Computed values

Formula  Space group  Theory  Result
cubic Cu₂Co₃MnO₈  P4₃32  r2SCAN+U  saturation magnetisation μ_0M_s 0.18 T; P(E_F) 100 %
rhombohedral Rb₆PuI₈  R-3  r2SCAN+U  saturation magnetisation μ_0M_s 0.096 T
Sc9Ga3O2  P-3m1  DFT-r2SCAN  saturation magnetisation μ_0M_s 0.17 T; P(E_F) 14 %
orthorhombic PbLaFe₂O₆  Imm2  r2SCAN+U  saturation magnetisation μ_0M_s 0.88 T; P(E_F) 100 %
monoclinic Y₂Mn₃Sb₃O₁₄  C2/m  r2SCAN+U  saturation magnetisation μ_0M_s 0.18 T
ScZr4In  Cmmm  DFT-r2SCAN  saturation magnetisation μ_0M_s 0.069 T; P(E_F) 21 %
hexagonal Fe₆ZnGe  P-6m2  DFT-r2SCAN  saturation magnetisation μ_0M_s 1.81 T; P(E_F) -15 %
cubic KNa₄Cu₃Cl₁₂  Im-3  DFT-r2SCAN  saturation magnetisation μ_0M_s 0.049 T; P(E_F) 100 %
tetragonal U₂N₂Po  I4/mmm  DFT-r2SCAN  saturation magnetisation μ_0M_s 0.46 T; P(E_F) 100 %
rhombohedral CeAg₃Br₈  R-3m  r2SCAN+rVV10  saturation magnetisation μ_0M_s 0.034 T; P(E_F) -90 %
tetragonal Ni₁₂Al₃Ge  P4/mmm  DFT-r2SCAN  saturation magnetisation μ_0M_s 0.21 T; P(E_F) -65 %
LaRh2O5  Pnma  DFT-r2SCAN  saturation magnetisation μ_0M_s 0.12 T; P(E_F) -89 %
hexagonal Ca₃MoN₃  P6₃/m  DFT-r2SCAN  saturation magnetisation μ_0M_s 0.087 T; P(E_F) 52 %
Nb3Fe8Ir  P3m1  DFT-r2SCAN  saturation magnetisation μ_0M_s 1.33 T; P(E_F) 7 %
monoclinic K₃Cr(CO₃)(PO₄)  P2₁/m  r2SCAN+U  saturation magnetisation μ_0M_s 0.25 T
cubic Ca₃Ni₄Sn₄  I-43m  DFT-r2SCAN  saturation magnetisation μ_0M_s 0.074 T; P(E_F) -22 %
monoclinic V₆O₇F₅  C2  r2SCAN+U  saturation magnetisation μ_0M_s 0.66 T; P(E_F) 100 %
La3Rh2Zn2Si4  Immm  DFT-r2SCAN  saturation magnetisation μ_0M_s 0.023 T; P(E_F) 5 %
cubic Cs₂TaI₆  Fm-3m  r2SCAN+rVV10  saturation magnetisation μ_0M_s 0.031 T
Tl3Mn2SbSe6  C2/m  r2SCAN+rVV10  saturation magnetisation μ_0M_s 0.32 T; P(E_F) 88 %
rhombohedral Sc₂ZrCo₉  R-3m  DFT-r2SCAN  saturation magnetisation μ_0M_s 0.88 T; P(E_F) -56 %
tetragonal Sr₂PdAlO₆  I4/m  DFT-r2SCAN  saturation magnetisation μ_0M_s 0.10 T; P(E_F) -91 %
orthorhombic Sr₃LaAl₃TaO₁₂  Cmmm  DFT-r2SCAN  saturation magnetisation μ_0M_s 0.046 T; P(E_F) -72 %
monoclinic Ba₆Sb₂PSe  P2₁/c  r2SCAN+rVV10  saturation magnetisation μ_0M_s 0.027 T; P(E_F) 95 %
tetragonal CrNi₁₄Cu  P4/mmm  DFT-r2SCAN  saturation magnetisation μ_0M_s 0.39 T; P(E_F) -69 %
orthorhombic EuCuScTe₃  Cmcm  r2SCAN+rVV10  saturation magnetisation μ_0M_s 0.51 T
Fe15Co  Pm-3m  DFT-r2SCAN  saturation magnetisation μ_0M_s 2.58 T; P(E_F) -65 %
orthorhombic LaNi₅As₂  Immm  DFT-r2SCAN  saturation magnetisation μ_0M_s 0.16 T; P(E_F) -27 %
tetragonal NiRhAu₂  P4mm  DFT-r2SCAN  saturation magnetisation μ_0M_s 0.36 T; P(E_F) -42 %
rhombohedral TlCe(SO₄)₂  R-3m  r2SCAN+U  saturation magnetisation μ_0M_s 0.068 T
NaPb2PuCl8  P2/m  r2SCAN+U  saturation magnetisation μ_0M_s 0.16 T
rhombohedral Pd₂PtAg  R3m  DFT-r2SCAN  saturation magnetisation μ_0M_s 0.13 T; P(E_F) -8 %